{"formula": "gamma-tellurium dioxide", "case": "substitutional Fe on the Te site (Fe_{Te})", "xc": "r²SCAN with HSE06 band edges", "transition level above valence band (+2/+1) [eV]": 0.25, "transition level above valence band (+1/0) [eV]": 1.01}
{"formula": "4H-aluminum nitride", "sg": "P6₃mc", "case": "Al on the N site (Al_{N}), crystallographic site 2a located at 0, 0, 0.31", "xc": "r²SCAN with HSE06 band edges", "remark": "further charges may be stable", "transition level above valence band (+4/+3) [eV]": 1.82, "transition level below conduction band (+4/+3) [eV]": 3.48, "transition level below conduction band (+2/+1) [eV]": 2.04}
{"formula": "BaMg₃N₄Ti", "sg": "Cm", "case": "Mg on the Ti site (Mg_{Ti})", "xc": "HSE06 hybrid DFT", "remark": "further charges may be stable", "transition level above valence band (-1/-2) [eV]": 0.95, "transition level below conduction band (-1/-2) [eV]": 2.38}
{"formula": "BeCu₂SiTe₄", "sg": "I4̄2m", "case": "substitutional F on the Te site (F_{Te})", "xc": "HSE06 hybrid DFT", "transition level above valence band (+1/-1) [eV]": 0.24, "transition level below conduction band (+1/-1) [eV]": 0.57}
{"formula": "O₆Se₂Ti", "sg": "P2₁/c", "case": "substitutional N on the O site (N_{O}), at (0.26, 0.16, 0.17) on a 4e lattice site", "xc": "r²SCAN with HSE06 band edges", "remark": "further charges may be stable", "transition level above valence band (+3/-1) [eV]": 1.76, "transition level below conduction band (+3/-1) [eV]": 2.26}
{"formula": "RhS₃Sb", "sg": "Pnma", "case": "substitutional F on the S site (F_{S}), 4c (0.17, 0.25, 0.49)", "xc": "HSE06 hybrid DFT", "transition level above valence band (+1/-1) [eV]": 0.89, "transition level below conduction band (+1/-1) [eV]": 0.35, "transition level above valence band (-1/-2) [eV]": 0.96, "transition level below conduction band (-1/-2) [eV]": 0.28}
{"formula": "MgO₁₀P₂Ti₂", "sg": "P2₁/c", "case": "O self-interstitial (Oᵢ)", "xc": "r²SCAN with HSE06 band edges", "transition level above valence band (+2/+1) [eV]": 1.21}
{"formula": "Cd5OS4", "sg": "I-4m2", "case": "Cd vacancy, site 4e at 0 0 0.22", "xc": "r²SCAN with HSE06 band edges", "remark": "further charges may be stable", "transition level above valence band (-1/-2) [eV]": 1.25, "transition level below conduction band (-1/-2) [eV]": 0.50}
{"formula": "ScNbO4", "sg": "Pnc2", "case": "N on O's site, site 4c at 0.34 0.74 0.57", "xc": "r²SCAN with HSE06 band edges", "remark": "further charges may be stable", "transition level above valence band (+3/-1) [eV]": 1.88, "transition level below conduction band (+3/-1) [eV]": 3.04}
{"formula": "Cu₂MgSSiTe₃", "sg": "Cm", "case": "substitutional F on the Te site (F_{Te}), site 4b, x/a = 0.13, y/b = 0.24, z/c = 0.74", "xc": "DD-RSH-CAM", "transition level above valence band (+1/-1) [eV]": 1.12, "transition level below conduction band (+1/-1) [eV]": 0.85}
{"formula": "rhombohedral perovskite lanthanum aluminate", "case": "Ca-Ca pair (Ca_{La}–Ca_{La})", "xc": "HSE06 hybrid DFT", "remark": "the host may rearrange around Ca_La–Ca_La(0)", "transition level above valence band (0/-2) [eV]": 0.63, "transition level below conduction band (0/-2) [eV]": 4.83}
{"formula": "YAM (YAM)", "case": "Y self-interstitial (Yᵢ)", "xc": "r²SCAN with HSE06 band edges", "transition level above valence band (-1/-3) [eV]": 6.12, "transition level below conduction band (-1/-3) [eV]": 0.01}
{"formula": "SnTa2O6", "sg": "C2/c", "case": "W on Ta's site", "xc": "r²SCAN with HSE06 band edges", "transition level above valence band (+1/0) [eV]": 2.02, "transition level below conduction band (+1/0) [eV]": 1.02, "transition level above valence band (0/-1) [eV]": 2.27, "transition level below conduction band (0/-1) [eV]": 0.76}
{"formula": "rock salt cadmium oxide", "case": "substitutional Li on the Cd site (Li_{Cd})", "xc": "HSE06 hybrid DFT", "remark": "further charges may be stable", "transition level above valence band (+1/-1) [eV]": 0.14, "transition level below conduction band (+1/-1) [eV]": 0.76}
{"formula": "P₃ScSr₃", "sg": "P2₁/c", "case": "missing Sc atom (V_{Sc})", "xc": "r²SCAN+rVV10 with HSE06 band edges", "transition level above valence band (+1/-2) [eV]": 1.28, "transition level below conduction band (+1/-2) [eV]": 1.07, "transition level above valence band (-2/-3) [eV]": 1.38, "transition level below conduction band (-2/-3) [eV]": 0.97}
{"formula": "GeNb2Te4", "sg": "P21/c", "case": "As on Te's site, site 4e at 0.06 0.01 0.38", "xc": "HSE06 hybrid DFT", "transition level above valence band (0/-1) [eV]": 0.03, "transition level below conduction band (0/-1) [eV]": 0.21}